Simulation summary

alpha-Al2O3 (R-3c), Mg on Al's site next to Y on Al's site, charge 0, spin 1/2, about C1 symmetry, nucleus: O with 2 Al at 1.85 to 1.92 Å, 1 Mg at 2.00 Å and 1 Y at 2.11 Å, 2.22 Å from the atom with the most spin by DFT-HSE06 → ¹⁷O isotropic hyperfine coupling constant -60.9 MHz, axial component of the ¹⁷O hyperfine tensor, (A∥ − A$_{iso}$)/2 -48.5 MHz, ¹⁷O C$_Q$ -4.79 MHz, electric field gradient asymmetry parameter 0.88, net unpaired spin inside the atomic Voronoi polyhedron 0.288 electrons, integrated s spin density inside the atomic PAW sphere 0.009 electrons